DFT results

Calculations on a surface Ga atom (bonded to 3 O, and to Cl of the adsorbate; 0.1 Å below the adsorbate-free surface's top heavy atom; Ga-O 1.80 to 1.88 Å, Ga-adsorbate Cl 2.27 Å) beside reacted SiHCl3 (split into Cl2HSi (on Ga and O) and Cl (on Ga)) on clean β-Ga₂O₃(010) surface (surface concentration Γ = 0.73 nm⁻²) with r2SCAN on r2SCAN+rVV10 geometries (remark: the surface is metastable, as it has a lower form; other products may be lower) yield a Bader effective charge of gallium in the ground state of 1.85 e and a net Bader charge of the core-ionized gallium atom, core-hole charge included of 2.21 e.